Simulation summary

| formula | space group | system | functional | remark | formation energy [eV] |
|---|---|---|---|---|---|
| orthorhombic GaAl5P3Sb3 | Pmm2, orthorhombic | neutral Ga-on-P antisite (GaP) (site 2 of 2), 24-atom cell, from the pure elements | rev-vdW-DF2 | doubtful: it includes the strain energy of another functional's geometry | 2.7 |
| monoclinic LiAs | P21/c, monoclinic | neutral interstitial H atom (H_{i}), 32-atom cell, Li-rich | r2SCAN | - | 1.2 |
| trigonal LaRuIn | P31m, trigonal | neutral In-on-Ru antisite (InRu) (next to 6 In and 3 La), 27-atom cell, from the pure elements | PET-OMat-S (machine-learned potential) | - | -0.1 |
| Ge10Si5C | P1 | neutral Ge vacancy (site 5 of 10), 32-atom cell, from the pure elements | r2SCAN | - | 2.7 |
| HfTaC2 | R-3m | neutral Hf vacancy, 28-atom cell, from the pure elements | TPSS | doubtful: it includes the strain energy of another functional's geometry | 6.4 |
| monoclinic SnGe3Si12 | Cm, monoclinic | neutral vacancy on the Si sublattice (VSi) (site 3 of 12), 48-atom cell, from the pure elements | r2SCAN | doubtful | 3.6 |
| tetragonal Mg4La3Sc | P4/mmm, tetragonal | neutral vacancy on the La sublattice (VLa) (next to 6 La and 8 Mg), 32-atom cell, from the pure elements | r2SCAN | - | 1.7 |
| rhombohedral NaSr2InBr6 | R3, rhombohedral | neutral vacancy on the Br sublattice (VBr) (site 2 of 2), 30-atom cell, from the pure elements | rev-vdW-DF2 | doubtful: it includes the strain energy of another functional's geometry | 4.0 |
| monoclinic ZrTiSiGe | Pm, monoclinic | neutral vacancy on the Si sublattice (VSi) (next to 2 Ge, 3 Ti and 4 Zr), 32-atom cell, from the pure elements | PET-MAD-S 1.6 (machine-learned potential) | - | 2.0 |
| Hf3PtSe8 | P-3m1 | neutral Hf interstitial, 36-atom cell, from the pure elements | PET-OMAD-S+D3(BJ) (machine-learned potential) | - | -1.3 |
| hexagonal Pm2O3 | - | neutral vacancy on the O sublattice (VO) (4-fold site), 30-atom cell, O-rich | PBEsol | - | 6.5 |
| orthorhombic GeSi2 | Pmna, orthorhombic | neutral native Ge interstitial (Ge_{i}), 24-atom cell, Si-rich | r2SCAN | - | 4.2 |
| monoclinic Zn6S5Se | Pm, monoclinic | neutral vacancy on the Zn sublattice (VZn) (site 2 of 6), 24-atom cell, from the pure elements | r²SCAN+SOC | doubtful: it includes the strain energy of another functional's geometry | 4.2 |
| orthorhombic V6Mo5Ir | Immm, orthorhombic | neutral vacancy on the vanadium sublattice (v_{V}) (8-fold site), 24-atom cell, from the pure elements | PBEsol | - | 3.8 |
| Cd6HgS3Te4 | R3m | neutral S vacancy (site 3 of 3), 42-atom cell, from the pure elements | HSE06 | doubtful: it includes the strain energy of another functional's geometry | 2.9 |
| CaWO4 | P2/c | neutral Ar interstitial, 24-atom cell, from the pure elements | r2SCAN | - | 5.3 |